Computed values

bare RuAl(110) surface, surface Ru atom (bonded to 6 Al and 4 Ru, and to 2 C of the adsorbate; 0.2 Å above the adsorbate-free surface's top heavy atom; one of 3 alike) beside intact adsorbed (benzene)(1,3-cyclohexadiene)ruthenium, adsorption density 1.00 nm⁻²; r2SCAN ΔSCF on r2SCAN+rVV10 geometries (remark: its lab check passed, but had no case like this; partly dissociated, with a bond stretched by over 18%; its calibration, in a metal, may not carry over; at best metastable, as a reacted form is lower); binding energy of the Ru 3d5/2 photoemission line (zero at the Fermi level, calibrated using one measured line): 279.00 eV
bilayer of WSSe (Se-W-S from the bottom) on WSSe (S-W-Se from the bottom) sliding from AbA BcB to AbA CaC stacking, biaxial strain ε = -2%, site order: bottom to top, uppercase = anion; rev-vdW-DF2 (remark: not checked against measurements); lattice constant set equal to that of the correspondingly strained monolayer: 3.169 angstrom; change in electrostatic potential difference across the slab (vacuum above minus vacuum below): 62.5 mV; 2D ferroelectric polarization (half the magnitude of the out-of-plane dipole change per area on switching): 0.277 pC/m; 2D elastic stiffness c11 (single layer): 160.3 N/m; 2D elastic stiffness c12 (single layer): 30.1 N/m
TaN (space group P-62m), B trapped at a vacancy of N, B next to 5 Ta, including the vacancy's formation, B taken from α-rhombohedral B, removed N referred to the pure element; PBEsol on rescaled r2SCAN geometries (remark: not checked against measurements); E_sol (no ZPE): 2.45 eV
F on N's site with added H near the interface of Al2O3 on GaN(0001), 0.4 Å deep in GaN, interface 1, Ga-face (0001) GaN/Al₂O₃; HISS (remark: one site in one model; includes a wider rearrangement of the stack; the same calculation in HSE06 missed its lab check); trap energy E_T − E_V for the +1/-1 transition, with respect to the GaN valence band: 3.60 eV
a-In-Zn-O (cation ratio In:Zn = 5:1), In atom (with a share of the trapped electrons; neighbours O at 2.13, 2.25, 2.26 and 2.40 Å; nearest metal In at 2.89 Å; 1.94 Å from the defect) at an O vacancy with one H 3.7 Å away (charge -1; as H on metal; the missing O was bonded to 3 In; the metals nearest to the vacant site are In at 1.9 Å, In at 2.0 Å, In at 2.4 Å, In at 2.7 Å and Zn at 4.0 Å); r²SCAN (remark: a learned potential made the glass; the structure isn't a minimum in HSE06; it may ionize in a larger cell; metals trap two of the electrons, and in HSE06 such forms are almost never as stable as charge +1); gain ΔN_s in sphere-integrated s-state occupation, referenced to the same atom in the defect-free system: 0.17
bare a-Al₂O₃, Cl atom (in Cl3Zr; bonded to Zr; one of 2 alike) of reacted ZrCl4 (split into Cl3Zr (on Al and O) and Cl (on Al)), adsorption density 0.90 nm⁻²; HSE06 ΔSCF on r2SCAN+rVV10 geometries (remark: not checked against measurements; one small patch, and a learned potential made the glass; other products may be lower); ΔBE(Cl 2p3/2) vs. Cl bonded to Zr in ZrCl₄(g): -1.08 eV
a free-standing (010) film of 6 cation layers cut from polar orthorhombic (Pca21) HfO2, polar axis c, 2×1 cell, bare, doped with 2 Gd for Hf and 1 O vacancy per 53 Å² cell, dopants in the second cation layer at the face with the higher vacuum level before doping; LDA on r2SCAN+rVV10 geometries (remark: not checked against measurements); doping reaction energy (reactant: bixbyite Gd₂O₃, by-product: monoclinic HfO₂): -0.342 eV per Gd; vacuum-level shift on doping at the face where the level was initially higher minus that at the face where it was initially lower: -0.41 eV
intermetallic RhAl (space group #221), vacancy-assisted Mn migration, Al-site substitutional–vacancy pair, vacancy also on the Al site; RPBE on r2SCAN geometries (remark: not checked against measurements); E_b(solute–vacancy), with E_b > 0 for attraction: -0.07 eV
SiO₂ on (112̄0)-oriented SiC (4H polytype), O atom (bonded to 1 H at 0.97 Å and 2 Si at 1.79 to 1.80 Å; bonded to the added H; 0.5 Å into the amorphous SiO2 from the interface) at N on C's site with added H (charge +2; 0.5 Å into the 4H-SiC from the interface) in a stack; r2SCAN ΔSCF on HSE06 geometries (remark: atoms' shifts narrowly missed their lab check; one small model of the interface); O 1s chemical shift from the average binding energy in the bulk-like region of the amorphous SiO₂ in the absence of the defect: 3.58 eV
monoclinic HfO₂ (space group #14), nearest-neighbor In_Hf–Ti_Hf pair, charge -1, atom: In with 7 O at 2.11 to 2.40 Å, part of the defect; r²SCAN; QTAIM atomic charge of In in the ground state: 2.01 e
reactant complex of the gas-phase abstraction Pt(acac)2 + O → Pt(CH3C(O)CHC(CH2)O)(acac) + OH, triplet; acac: acetylacetonate; ωB97X-D3(BJ); entropy difference ΔS vs. free reactants (298 K, 1 bar): -96.1 J/(mol K); carbon–oxygen interatomic distance for the additional bond joining the reactants: 2.32 angstrom; Mayer bond order (MBO) of the additional C–O bond linking the reactants: 0.25; total Hirshfeld charge of the reactant 1 fragment: 0.12 e; net unpaired spin population on the atoms from the first reactant: 0.26
hexagonal GeO₂, nearest-neighbor Al_Ge–N_O pair, minimum-energy configuration at every charge state; HSE06 (remark: not checked against measurements); relaxation volume of the defect with charge 0: 10.2 Å^3
pyridine adsorbed on bare WC(0001), ending in W, adsorbed without dissociation, 1.14/nm²; rev-vdW-DF2 (remark: the same calculation in r2SCAN+rVV10 missed its lab check); adsorption energy (negative if bound): -2.83 eV
gas-phase silylation MoH2Cp2 + SiHCl3 → MoH(SiCl3)Cp2 + H2; PBE0-D3(BJ)//ωB97X-D3(BJ) (remark: not checked against measurements; part of the path wasn't followed, so the barrier may be higher); ΔH‡(298 K) relative to separated reactants on the singlet surface: 139.2 kJ mol⁻¹
reaction Mo(N(CH3)2)4* → Mo(CH3NCH2)(N(CH3)2)3* + H* on Si-terminated tetragonal MoSi2(112) precovered with 6.1 Cl per nm², surface cell area 1.65 nm²; harmonic transition-state theory on rev-vdW-DF2 (remark: this method missed its lab check on clean surfaces' barriers; the surface itself rearranges; includes a transfer of charge that depends on the cell, and is probably overstated; the layer rearranges into a higher form than its reference, and a lower one may exist; the search may have missed a lower arrangement of the layer; may include a further rebuilding of the surface; may be too fast, as any rise to the separated fragments isn't counted); log10(k_1/s⁻¹), forward step, T = 200 °C: -4.0; log10(k_1/s⁻¹), forward step, T = 300 °C: -2.0; log10(k_1/s⁻¹), forward step, T = 400 °C: -0.5
Si₀.₅Ge₀.₅(100)-(2×1), with one Cl on each dimer atom, etch step (*Ge)SiCl3 + Cl(g) → *Ge• + SiCl4(g) (Cl• breaking the last Si-Ge back bond, from the Si side; once the site has reacted with 2 Cl2), at a site where one Si atom starts bonded to Cl at 2.07, Cl at 2.07, Cl at 2.09, Cl at 2.68, Ge at 2.55 Å, 1.22 nm² cell; HSE06-D3(BJ)//r2SCAN+rVV10 with a ωB97M-V cluster correction (remark: not checked against measurements; includes the strain of a crowded layer; one random arrangement of the alloy; other bonds change too; without the halogen atom's spin-orbit coupling); overall reaction energy, separated reactants to separated products: -4.29 eV; energy of the adsorbed products relative to the separated reactants, before desorption: -4.66 eV